Computed values

[r²SCAN+U] V₅O₁₂ in No. 1: net spin moment = 0.06 Bohr magnetons per atom